compound  symmetry  case  functional  remark  result
Rb2CaZn2Se3S  Cm  -  DFT-LDA  -  me* 0.21 m_0
RbKCa2Sb2  P4mm  Ba-on-Rb substitution, 1 in 4  BLYP  doubtful  total magnetic moment per cell 0.333 Bohr magnetons; largest local magnetic moment (spin contribution) 0.015 Bohr magnetons